{"formula": "tetragonal strontium rhodium palladium arsenide (Sr2RhPd3As4)", "sg": "#115", "xc": "r2SCAN meta-GGA", "formation energy [eV/atom]": -0.81}
{"formula": "trigonal I7 Mn3 Se1", "sg": "#156", "xc": "r2SCAN+U+rVV10", "formation energy [eV/atom]": -0.54}
{"formula": "BaLu2CuO5", "sg": "Pnma", "xc": "r2SCAN+U", "formation energy [eV/atom]": -3.05}
{"formula": "RbBa(BF4)F2", "sg": "P1", "xc": "r2SCAN meta-GGA", "formation energy [eV/atom]": -3.50}
{"formula": "monoclinic B1 O1 S1", "sg": "#6", "xc": "r2SCAN+rVV10", "formation energy [eV/atom]": -1.45}
{"formula": "triclinic C12H14MnN4O14", "sg": "#2", "xc": "r2SCAN+U+rVV10", "formation energy [eV/atom]": -0.56}
{"formula": "monoclinic chromium oxide (Cr5O8)", "sg": "#12", "xc": "r2SCAN+U", "formation energy [eV/atom]": -2.23}
{"formula": "tetragonal Sr2MgPd4Sn3 intermetallic", "sg": "#115", "xc": "r2SCAN meta-GGA", "formation energy [eV/atom]": -0.74}
{"formula": "tetragonal Br2 Cl4 Nb1 Rb2", "sg": "#139", "xc": "r2SCAN+rVV10", "formation energy [eV/atom]": -1.85}
{"formula": "tetragonal TiNiIrGa intermetallic", "sg": "#119", "xc": "r2SCAN meta-GGA", "formation energy [eV/atom]": -0.72}
{"formula": "hexagonal LaCo intermetallic", "sg": "#194", "xc": "r2SCAN meta-GGA", "formation energy [eV/atom]": -0.07}
{"formula": "orthorhombic Hf4PtCu intermetallic", "sg": "#65", "xc": "r2SCAN meta-GGA", "formation energy [eV/atom]": -0.48}
{"formula": "orthorhombic lanthanum tin selenide (La2SnSe5)", "sg": "#55", "xc": "r2SCAN+rVV10", "formation energy [eV/atom]": -1.67}
{"formula": "tetragonal MgCoAl5 intermetallic", "sg": "#123", "xc": "r2SCAN meta-GGA", "formation energy [eV/atom]": -0.17}
{"formula": "Ba7Ge3N2", "sg": "Cmmm", "xc": "r2SCAN meta-GGA", "formation energy [eV/atom]": -0.56}
{"formula": "orthorhombic In1 P1 S4", "sg": "#20", "xc": "r2SCAN+rVV10", "formation energy [eV/atom]": -0.46}
{"formula": "tetragonal Ti2Rh2Sn intermetallic", "sg": "#127", "xc": "r2SCAN meta-GGA", "formation energy [eV/atom]": -0.70}
{"formula": "monoclinic gadolinium dysprosium bromide (GdDyBr6)", "sg": "#5", "xc": "r2SCAN+rVV10", "formation energy [eV/atom]": -2.11}
{"formula": "C6H8N2O6", "sg": "P-1", "xc": "r2SCAN+rVV10", "formation energy [eV/atom]": -0.66}
{"formula": "monoclinic gold germanide (Au5Ge)", "sg": "#5", "xc": "r2SCAN meta-GGA", "formation energy [eV/atom]": 0.09}
{"formula": "cubic iron niobium germanide (Fe2NbGe)", "sg": "#225", "xc": "r2SCAN meta-GGA", "formation energy [eV/atom]": -0.10}
{"formula": "monoclinic MgZn5Ga6 intermetallic", "sg": "#10", "xc": "r2SCAN meta-GGA", "formation energy [eV/atom]": 0.06}
{"formula": "monoclinic As1 La2 N1", "sg": "#13", "xc": "r2SCAN+rVV10", "formation energy [eV/atom]": -1.58}
{"formula": "monoclinic scandium vanadium zinc carbide (Sc4V2Zn3C3)", "sg": "#15", "xc": "r2SCAN meta-GGA", "formation energy [eV/atom]": -0.50}